Simulation summary

D022 Pd₃In, substitutional yttrium impurity at the indium site, x_Y = 20% by mBEEF -> DOS near EF (about ±0.4 eV) 0.478 states/eV per atom
SrNi2Ga2 (Cmme) by HSE -> DOS near EF (about ±0.4 eV) 0.433 states/eV per atom
UAs (Fm-3m), Zn substituting for As, 1 in 16 by LDA -> DOS near EF (about ±0.4 eV) 3.103 states/eV per atom, spin polarisation of the electronic states near the Fermi level 67.47 %, maximum atom-resolved spin moment 1.806 μB
SnSi6C (P3m1) by HSE (remark: doubtful) -> DOS near EF (about ±0.4 eV) 0.105 states/eV per atom
monoclinic Ta₅W₂VC₈ (Cm), neutral missing carbon atom (next to 6 Ta), 48-site supercell by r²SCAN -> DOS near EF (about ±0.4 eV) 0.355 states/eV per atom
orthorhombic La₃InGe (Fmmm) by LDA -> DOS near EF (about ±0.4 eV) 0.860 states/eV per atom
tetragonal SrAu₂Ga₂ (P4/nmm), neutral interstitial carbon atom, 30-site supercell by BEEF-vdW -> DOS near EF (about ±0.4 eV) 0.403 states/eV per atom
monoclinic Sr₂WAgO₆ (C2/m) by HSE -> DOS near EF (about ±0.4 eV) 0.201 states/eV per atom
Pd2CuIn (P4/mmm), Fe substituting for Cu, 1 in 8 by GGA-PBEsol -> DOS near EF (about ±0.4 eV) 0.349 states/eV per atom, spin polarisation of the electronic states near the Fermi level -29.89 %, total spin magnetic moment of the cell 3.305 μB, maximum atom-resolved spin moment 3.118 μB
Sc4BiS2 (P21/m) by r²SCAN+SOC -> DOS near EF (about ±0.4 eV) 0.547 states/eV per atom
rhombohedral MgNi₂SbO₆ (R3) by HSE -> DOS near EF (about ±0.4 eV) 0.154 states/eV per atom, spin polarisation of the electronic states near the Fermi level 100 %, maximum atom-resolved spin moment 1.563 μB
tetragonal TaCo₂Al₅ (I4/mmm), neutral missing tantalum atom, 40-site supercell by GGA-PBEsol -> DOS near EF (about ±0.4 eV) 0.355 states/eV per atom